Calculated properties

Calculations on a defect pair of a C self-interstitial and an O interstitial (C_i–O_i) in 4H-SiC [P6_3mc, hexagonal] (spin magnetic moments of 0 and 1 μB in charge states 0 and -1, respectively, metastable in charge state 0) with r2SCAN (remark: such values missed their lab check) yield an emission FWHM at 0 K for electron capture in charge state 0 of 0.45 eV and a full width at half maximum of the emission band at 0 K for hole capture at charge -1 of 0.44 eV.